Computed values

Within HSE, KRb₃Cd₂Cl₄Br₄ (space group #38) is found to have an average distance from K to its 9 nearest neighbors of 3.587 Å.